Simulation summary

compound & symmetry & method & theoretical band-gap energy [eV] & expt. \\
\hline
KNaZnTe2 & I-4m2 & MS2 & 1.4 & - \\
Sb4SSe3Te2 & R3m & EV93 & 0.5 & - \\
cinnabar-type CdTe & - & LDA & 0.0 & CdTe (β, F-43m): band gap 1.44 eV (300 K) \\
Cu2VTe2S2 & Cmm2 & HSE06+D3(BJ) & 0.0 & - \\